DFT results

Ta replacing La in rhombohedral perovskite LaGaO3 (sublattice concentration 1/8) was studied in r²SCAN (remark: doubtful: the run may have ended in a false, metastable or unconverged electronic or spin state), where its calculated HOMO-LUMO energy gap ΔEHL equals 0.000 eV.
Al replacing Zn (site 1 of 3) in trigonal ordered Mg0.5Zn0.5O in P3m1, No. 156 (with 16.7% aluminum) was studied in r²SCAN, where its calculated HOMO-LUMO energy gap ΔEHL equals 0.000 eV.
Ga replacing Si in orthorhombic ordered Sn0.25Ge0.625Si0.125 in Pmm2, No. 25 (sublattice concentration 1/4) was studied in r2SCAN+D3(BJ), where its calculated HOMO-LUMO energy gap ΔEHL equals 0.000 eV.
Within HSE06+D3(BJ), TaTe3 in P21/m is found to have a calculated HOMO-LUMO energy gap ΔEHL of 0.000 eV.
A neutral native Sn interstitial in monoclinic CaSnO3 in P21/c, No. 14 (40-atom supercell) was studied in DD-r2SCANH, where its calculated HOMO-LUMO energy gap ΔEHL equals 2.723 eV.
Cl replacing O (site 4 of 5) in triclinic Na2H4NiSe2O10 in P-1, No. 2 (sublattice concentration 1/20) was studied in LDA, where its calculated HOMO-LUMO energy gap ΔEHL equals 0.429 eV.
La substituting for Ba in BaPdNiO4 in Imma (1 in 4) was studied in WC (remark: doubtful: the moment doesn't fit the electron count, so bands are partly filled on this k-mesh), where its calculated HOMO-LUMO energy gap ΔEHL equals 0.000 eV.
Within HLE17, P replacing O (2-fold site) in cubic In2Ge2O7 in Fd-3m, No. 227 (sublattice concentration 1/28) (remark: doubtful: the k-points may have missed a band edge, or a crossing of bands) is found to have a calculated HOMO-LUMO energy gap ΔEHL of 0.082 eV.
Hg replacing Ga in 3R-CuGaO2 (with 25% mercury) was studied in DSH, where its calculated HOMO-LUMO energy gap ΔEHL equals 0.000 eV, its total magnetic moment per cell equals 1 μB and its maximum local spin moment equals 0.423 μB.
Pb substituting for V in TaVO5 in Pnma (1 in 4) was studied in BLYP, where its calculated HOMO-LUMO energy gap ΔEHL equals 0.407 eV.
Within GGA-PBEsol, Ru replacing Be in B3 BeSe (sublattice concentration 1/27) is found to have a calculated HOMO-LUMO energy gap ΔEHL of 0.000 eV.
Zn replacing B in rhombohedral BaB2VO6 in R-3, No. 148 (sublattice concentration 1/8) was studied in HSE, where its calculated HOMO-LUMO energy gap ΔEHL equals 0.000 eV, its total magnetic moment per cell equals 3 μB and its maximum local spin moment equals 1.000 μB.
Within GGA-PBEsol, orthorhombic Si4CGe3 in Pmm2, No. 25 is found to have a calculated HOMO-LUMO energy gap ΔEHL of 0.000 eV.
Within GGA-PBEsol, a neutral Se vacancy (site 2 of 3) in Pb4Sn3S4Se3 in Cm (42-atom cell) is found to have a calculated HOMO-LUMO energy gap ΔEHL of 0.000 eV.
Within optB88-vdW, tetragonal PtS in P42/m, No. 84 is found to have a calculated HOMO-LUMO energy gap ΔEHL of 0.188 eV.
A neutral native O interstitial in trigonal SrCoO6At in P312, No. 149 (27-atom supercell) was studied in r²SCAN, where its calculated HOMO-LUMO energy gap ΔEHL equals 0.314 eV.